AuSbS2 (space group #99), +2.4% strain along [110], no Poisson relaxation
functional: DFT (LDA)
mean density of states in a window of roughly ±0.2 eV centred on EF: 0.234 states/eV per atom
Fermi-surface average of vF: 10.36 10⁵ m/s

CdGeCO (space group P3m1), on the lattice of SnGeCO
functional: DFT (r2SCAN)
mean density of states in a window of roughly ±0.2 eV centred on EF: 0.502 states/eV per atom
Fermi-surface average of vF: 3.819 10⁵ m/s

Pt3PdSiGe3 (space group #6), using the PdNi3SiGe3 cell parameters
functional: DFT (r2SCAN)
mean density of states in a window of roughly ±0.2 eV centred on EF: 0.192 states/eV per atom

BaSrMn2O6 (space group Fm-3m)
functional: optB86b-vdW
remark: not the ground state; doubtful
mean density of states in a window of roughly ±0.2 eV centred on EF: 0.330 states/eV per atom
spin polarization around the Fermi energy: 96.23 %

calcite-type VBO3
functional: DFT (PBEsol)
mean density of states in a window of roughly ±0.2 eV centred on EF: 0.410 states/eV per atom
spin polarization around the Fermi energy: 100 %
largest local magnetic moment (spin contribution): 1.552 Bohr magnetons

Ti4H5 (space group #111), -3% biaxial strain parallel to (001)
functional: DFT (PBEsol)
mean density of states in a window of roughly ±0.2 eV centred on EF: 0.536 states/eV per atom
E_strained − E_unstrained: 7.455 meV/atom
mean in-plane stress (negative in compression): -5.013 GPa

SrCo2ZrO6 (space group P4/mmm), at 9 GPa
functional: DFT (PBEsol)
remark: doubtful
mean density of states in a window of roughly ±0.2 eV centred on EF: 0.377 states/eV per atom

Ge5Sn (space group #155)
functional: DFT (PBE)
mean density of states in a window of roughly ±0.2 eV centred on EF: 0.470 states/eV per atom